| Formula | Case | Theory | Remark | Result |
|---|---|---|---|---|
| rock salt-type AlN:Y (41.7% of cations) | stress-free, Al28Y20N48 SQS supercell, one configuration | DFT-LDA | the same calculation in HSE06 missed its lab check | theoretical E_gap (counting any defect levels) 1.28 eV |
| isolated Br⁰–Te⁰ atom pair | lowest-energy state found, with respect to the isolated atoms | scalar-relativistic MP2 | not checked against measurements | interatomic potential energy U(r) at r = 1.2 Å 97.07 eV; interatomic potential energy U(r) at r = 1.3 Å 65.32 eV; interatomic potential energy U(r) at r = 1.4 Å 43.48 eV; interatomic potential energy U(r) at r = 1.5 Å 28.31 eV; interatomic potential energy U(r) at r = 1.6 Å 17.82 eV; interatomic potential energy U(r) at r = 1.8 Å 5.734 eV |